Simulation summary

crystal & symmetry & system & theory & remark & result \\
\hline
V4Ni & Fmmm & - & r²SCAN+rVV10 & - & DOS near E_F (about ±0.4 eV) 1.233 states/eV per atom \\
Al4Se3O2 & C2/m & - & DFT (PBEsol) & - & DOS near E_F (about ±0.2 eV) 0.208 states/eV per atom; VRH shear modulus G 35.02 GPa; polycrystalline Young's modulus (Hill) 91.39 GPa; Poisson's ratio ν_H in the Hill approximation 0.305; polycrystalline longitudinal sound velocity 5.370 km s⁻¹; polycrystalline shear wave velocity 2.844 km s⁻¹ \\
Na7LiO4 & Imm2 & - & hybrid DFT (HSE06) & - & volume 15.3 A^3/atom \\
ZnGa2HfN4 & I-42m & - & DFT (PBEsol) & - & VRH shear modulus G 67.26 GPa; polycrystalline Young's modulus (Hill) 178.4 GPa; elastic tensor component C11 217.7 GPa; elastic tensor component C12 142.5 GPa; elastic tensor component C13 143.7 GPa \\
IrAgCu3 & Cm & - & DFT (PBEsol) & doubtful: it relaxed to a cell whose proportions differ from the given one's by over 8%; without LO-TO splitting & highest phonon wavenumber at q = 0 (without LO–TO splitting) 249 cm-1 \\
BeCdSe2 & P-4m2 & +0.5% isotropic strain within the (001) plane & DFT (r2SCAN) & - & strain along the (001) plane normal -0.518 % \\
Mg4LaGa3 & P4/mmm & - & DFT (r2SCAN) & - & lattice constant a 4.504 Å; unit-cell edge length c 8.889 Å; mass per unit volume 4.100 g/cm3; mean distance to the closest neighbouring atom 2.747 Å \\
TiNi6P4 & P-6m2 & - & DFT (PBEsol) & - & DOS near E_F (about ±0.4 eV) 0.650 states/eV per atom; VRH shear modulus G 48.68 GPa; polycrystalline Young's modulus (Hill) 135.6 GPa; elastic tensor component C11 274.8 GPa; elastic tensor component C12 186.9 GPa; elastic tensor component C13 175.4 GPa \\